Compound, System, Theory, Remark, Result
dissociation of adsorbed CCHCHC to adsorbed CHCHC and C on the Ru(0001) surface with atomic oxygen preadsorbed at a coverage of 9.8 nm⁻², 1.02 nm² cell, r²SCAN+rVV10//rev-vdW-DF2, not checked against measurements, energy of reaction with all species adsorbed separately 1.17 eV
hydroxylated rutile SnO2(110) with 4.7 terminal and 4.7 bridging OH groups per nm², "reaction O-H* + SnEt4 → O-SnEt3* + C2H6 (first ligand exchange), 1.29 nm² cell", rev-vdW-DF2//r²SCAN+rVV10, not checked against measurements; other bonds change too; sensitive to the slab's thickness, "reaction energy from separated reactants to separated products -1.14 eV; reaction energy from separated reactants to adsorbed products, before desorption -1.34 eV; desorption energy E_des (gaseous product) 0.20 eV"
decomposition of WCl6* to WCl5* + Cl* over silicon-terminated tetragonal WSi2(112) with preadsorbed tungsten (18.5 atoms/nm²), 1.24 nm² cell, RPBE//rev-vdW-DF2, this method puts whole depositions too far uphill; an adsorbed state may be short-lived; it may split as it lands; the layer is metastable, energy of reaction with all species adsorbed separately -4.19 eV
amorphous InGaZnO4, "reaction Ga-O + CH3OH → Ga-OCH3 + H-O of one molecule with one Ga-O bond, at one 1.85 Å bond picked as typical, with the attacked Ga bonded to 4 O, and the leaving O to 1 Ga, 1 Zn and 1 In at angles of 112° and 119° to the bond", r²SCAN+rVV10, this method missed its lab check on reaction energies; a learned potential made the glass; other bonds change too; the search is unsure in glasses with a metal; the molecule falls apart with no barrier; the attacked bond doesn't fully break, overall reaction energy from the free gas molecule and guest-free glass to the product (negative if downhill) 1.88 eV
the reaction CH3OH* → CH3O* + H* on Mo(110) precovered with 7.1 CO per nm², 1.12 nm² cell, rev-vdW-DF2, not checked against measurements, energy of reaction with all species adsorbed separately -1.07 eV
elementary step Al(C2H5)(CH3O)* → Al(CH3O)* + C2H5* on the Al-terminated D0₂₃-ZrAl3(110) slab, -, RPBE//rev-vdW-DF2, this method puts whole depositions too far uphill, energy of reaction with all species adsorbed separately 0.74 eV
reaction Hf(MeCp)2(NH2)* → Hf(MeCp)(NH2)* + (MeCp)* on Hf/N-terminated HfN(100), -, rev-vdW-DF2, this method puts whole depositions too far uphill, energy of reaction with all species adsorbed separately -0.49 eV
surface reaction O2(ad) → 2 O(ad) on Ir(211) with coadsorbed cyclopentadienyl at 1.6 nm⁻², 1.82 nm² cell, optB88-vdW//rev-vdW-DF2, not checked against measurements, energy of reaction with all species adsorbed separately -2.63 eV
SiHI2–H bond-breaking step SiH2I2* → SiHI2* + H* on Si-terminated t-MoSi2(112) with 1.8 C6H6 nm⁻² preadsorbed, 1.65 nm² cell, RPBE//rev-vdW-DF2, not checked against measurements; an adsorbed state may be short-lived, energy of reaction with all species adsorbed separately -0.78 eV
"1 ML H on diamond(111), i.e. one H atom per top-layer C atom", "etch step (*C)3CH + H2O(g) + H2O(g) → (*C)3C(OH) + H2(g) + H2O(g) (H2O replacing H, with a second H2O as the proton's relay), 0.88 nm² cell", rev-vdW-DF2//r²SCAN+rVV10, not checked against measurements, reaction energy from separated reactants to separated products 0.79 eV
a-SiO2 (4.1 OH/nm²), "etch step (*O)2SiF2 + HCl(g) + NH3(g) → (*O)SiClF2 + *OH + NH3(g) (HCl breaking the Si-O back bond, with NH3 as the proton's relay; once the site has reacted with 1 HF), at the Si that starts bonded to F at 1.57, F at 1.58, O at 1.60 and O at 1.61 Å, whose 1.61 Å bond breaks, 1.45 nm² cell", r²SCAN+rVV10, "not checked against measurements; one patch of a glass that a learned potential made; one site of one small amorphous model; the surface is metastable, as it has a lower form", reaction energy from separated reactants to separated products -0.11 eV
"Si(110), with one H on each top Si atom", "etch step (*Si)(*SiH)SiH2 → the surface without it + SiH2(g) (SiH2 leaving; once the site has reacted with 1 H2), 1.25 nm² cell", HSE06-D3(BJ)//r²SCAN+rVV10 with a ωB97M-V cluster correction, r2SCAN+rVV10 missed its lab check on desorption, ΔE_rxn (to separated products) 3.24 eV
the reaction AlH(N(CH3)2)2* → AlH(N(CH3)2)* + N(CH3)2* on Al-terminated Ni2Al3(10-11), -, optB88-vdW//rev-vdW-DF2, this method puts whole depositions too far uphill, energy of reaction with all species adsorbed separately 0.22 eV
the reaction Ni(iPr-amd)* + H* → Ni* + HiPr-amd* on Ni/Si-terminated NiSi(010) (axes b < a < c), "HiPr-amd: N,N'-diisopropylacetamidine, iPr-amd: N,N'-diisopropylacetamidinate", r²SCAN+rVV10//rev-vdW-DF2, this method puts whole depositions too far uphill, energy of reaction with all species adsorbed separately 0.34 eV
dissociation of adsorbed CH3N(CH2)CH2CH2N(CH3)CH3 into adsorbed CH3N(CH3)CH2CH2N(CH2)CH2 and H on the Co/Si-terminated CoSi2(110) surface, -, RPBE//rev-vdW-DF2, not checked against measurements, energy of reaction with all species adsorbed separately 0.33 eV
amorphous Zn2SiO4 network, "reaction Si-O + H2 → Si-H + H-O of one molecule with one Si-O bond, lowest found in a search over such bonds", r²SCAN+rVV10, this method missed its lab check on reaction energies; a learned potential made the glass; the search is unsure in glasses with a metal; reducing the cations instead may be far more favourable, overall reaction energy from the free gas molecule and guest-free glass to the product (negative if downhill) 0.22 eV